Calculated properties

With rev-vdW-DF2, we obtain for the (100) facet of GeSc2SeTe3 (Imm2) (8.7 Å thick film) a theoretical smallest direct gap of 0.578 eV.
With PBE0@PBE, we obtain for a freestanding sheet of ordered AlSe0.5S0.5 (R3m) (3L) a theoretical smallest direct gap of 3.862 eV.
With HSEsol, we obtain for the (11-20) facet of Ga3SbAs2 (P3m1) (10.4 Å thick film) a theoretical smallest direct gap of 1.310 eV.
Calculations on a freestanding sheet of CdCaI4 (P2/m) (4L) with r2SCAN+rVV10 yield a theoretical smallest direct gap of 2.939 eV.